r²SCAN gives the (001) Cu₂Si surface (Immm, orthorhombic) (top layer a half layer of Si, then Cu) a work function of 4.85 eV. r²SCAN predicts that the (210) surface of MgHf3N4 (Pm-3m) (ending in half a plane of Hf2N2 over MgHfN2) has a work function of 2.45 eV. r²SCAN gives the (101̄1) Ru₃W surface (P6̄m2, hexagonal) (top layer Ru, then Ru and Ru) a work function of 4.79 eV. r²SCAN predicts that the (110) EuInPt₄ surface (F4̄3m, cubic) (top layer EuPt₂In, then 2 Pt) has a work function of 3.68 eV.